First-principles data

Within DFT-r2SCAN, extra H atom at an interstitial site near the amorphous Al$_{2}$O$_{3}$/amorphous In$_{3}$GaZn$_{2}$O$_{8}$ interface (z = 0.2 Å into a-Al$_{2}$O$_{3}$ (z = 0 at interface 2), nearest bonded atoms 1 O at q = +1 and 1 Ga at q = -1, ε$_{F}$ = ε$_{VBM}$ of a-In$_{3}$GaZn$_{2}$O$_{8}$, μ set by molecular H$_{2}$) (remark: one site in one model; not checked against measurements) is found to have a formation energy (charge +1) of -1.99 eV and a formation energy (charge -1) of 2.94 eV. Ir(hfac) adsorbed on Ir(211) (hfac: hexafluoroacetylacetonate) was studied in RPBE//rev-vdW-DF2 (remark: the same calculation in rev-vdW-DF2 missed its lab check), where its formation energy (against Ir(s), H2O(g), CH4(g), HF(g) and H2(g)) equals 11.24 eV. Within HISS, H_i defect in amorphous In-Ga-Zn oxide, cation ratio In:Ga:Zn = 1:1:4 (mean over sites, Fermi level at the conduction band minimum, against ½H$_{2}$) (remark: a learned potential made the glass; not checked against measurements; some of its traps are shallow in r2SCAN, and may ionise in a larger cell) is found to have a formation energy (charge -1) of 0.26 eV. Within optB88-vdW//rev-vdW-DF2, the CCC adsorbate on the Al/Ir-terminated IrAl(110) facet (remark: the same calculation in rev-vdW-DF2 missed its lab check) is found to have a formation energy (against CH4(g) and H2(g)) of 6.17 eV. Within HSE06 (relaxed in HSE06), the O-site Cl dopant in a-InGaZnO$_{4}$ (270 K/ps quench) (host O site with Ga/Zn/Zn/In neighbours originally at 1.87/2.03/2.05/2.26 Å, E$_{F}$ at CB minimum, w.r.t. ½Cl$_{2}$ and ½O$_{2}$) (remark: a learned potential made the glass; not checked against measurements; one site in one model; includes a lasting rearrangement of the glass) is found to have a formation energy (charge +1) of 1.77 eV. CH3O adsorbed on Mo(111) was studied in optB88-vdW//rev-vdW-DF2 (remark: the same calculation in rev-vdW-DF2 missed its lab check), where its formation energy (against CH4(g), H2O(g) and H2(g)) equals -0.39 eV. oxygen vacancy (V_O) in the vicinity of the HfO$_{2}$/Si(001) interface (0.3 Å into the amorphous HfO2 from interface 1, the upper (001) face of Si against HfO2, at a site bonded to 1 Hf + 2 Si, Fermi level at the VBM of Si, against O2 molecules) was studied in DFT-r2SCAN (remark: one site in one model; a lower structure may be missing; not checked against measurements), where its formation energy (charge +2) equals 5.87 eV. the N_O defect in a-In-Zn-O (In/Zn = 1/3) (O site with initial bond lengths O–Zn 1.98, 2.03, 2.04 Å and O–In 2.06 Å, Fermi level at the CBM, chemical potentials from ½N$_{2}$ and ½O$_{2}$) was studied in DFT-HSE06 (remark: a learned potential made the glass; not checked against measurements, and a related check on crystals missed; one site in one model), where its formation energy (charge +1) equals 5.26 eV and its formation energy (charge -1) equals 4.21 eV.